{"formula": "MgCd2Ti3Ru3Ir3", "sg": "Imm2, orthorhombic", "xc": "MACE-MPA-0 (machine-learned potential)", "E_form [eV atom⁻¹]": -0.37}
{"formula": "HgMg3S2Te2", "sg": "R3m, rhombohedral", "xc": "r2SCAN+rVV10", "E_form [eV atom⁻¹]": -1.06}
{"formula": "BaAl2S4", "sg": "Ama2", "xc": "r2SCAN", "E_form [eV atom⁻¹]": -1.69}
{"formula": "Li9Bi2Sb", "sg": "Immm", "xc": "PBEsol", "E_form [eV atom⁻¹]": -0.60}
{"formula": "Ti2RuZn", "sg": "P4/mmm, tetragonal", "xc": "r2SCAN", "E_form [eV atom⁻¹]": -0.52}
{"formula": "LiNO3", "sg": "R32, rhombohedral", "xc": "LDA", "E_form [eV atom⁻¹]": -1.33, "measured": "LiNO3 (R-3c): formation enthalpy -483.1 kJ/mol, or -1.001 eV/atom (298 K)"}
{"formula": "SrAu2AgGe", "sg": "Imm2, orthorhombic", "xc": "BEEF-vdW", "E_form [eV atom⁻¹]": -0.41}
{"formula": "Na2AgF3", "sg": "Immm, orthorhombic", "xc": "PET-MAD-S 1.6 (machine-learned potential)", "E_form [eV atom⁻¹]": -2.35}